First-principles data

formula & system & theory & remark & minimum incident H ion energy to transfer the threshold displacement energy (any surviving defect) [eV] & minimum incident He ion energy to transfer the threshold displacement energy (any surviving defect) [eV] & minimum incident B ion energy to transfer the threshold displacement energy (any surviving defect) [eV] & minimum incident F ion energy to transfer the threshold displacement energy (any surviving defect) [eV] & minimum incident Ar ion energy to transfer the threshold displacement energy (any surviving defect) [eV] & minimum incident As ion energy to transfer the threshold displacement energy (any surviving defect) [eV] \\
\hline
InGaZnO4 (indium gallium zinc oxide) & recoiling O atom, layered, Ga/Zn-ordered structure, axes b < a < c, bonded to 3 In and 1 Zn, 182-atom cell at 0 K, kicked along [-0.12 -1 0.98], 48° from pointing at a bonded neighbour, on a line that passes 0.6 Å from the Ga atom 4.5 Å ahead & r²SCAN molecular dynamics & this method missed its lab check in oxides; may be off, as a trajectory didn't conserve energy well; from the kinematics of one head-on collision with a free atom & 67.3 & 23.4 & 15.6 & 15.1 & 18.4 & 25.9 \\
HfO2 (hafnium oxide) & recoiling Hf atom, monoclinic baddeleyite structure, axes a < b < c, β = 99°, bonded to 7 O, 192-atom cell at 0 K, kicked about 3° off the line of one of its bonds, towards that neighbour, 3° from pointing at a bonded neighbour, 112° from the c axis, on a line that passes 0.2 Å from the O atom 2.0 Å ahead & r²SCAN molecular dynamics & this method missed its lab check in oxides; from the kinematics of one head-on collision with a free atom & 2200 & 572 & 228 & 141 & 82.1 & 58.9 \\